Calculated properties

When SrNi4C2 in Cmmm is calculated with r2SCAN, the shear modulus is 63.8 GPa, the elastic modulus (E) is 162 GPa, the negative ratio of transverse to axial strain is 0.27, the mass density is 6.71 g/cm3, the bulk modulus B is 116 GPa and the universal anisotropy factor A_U is 0.82.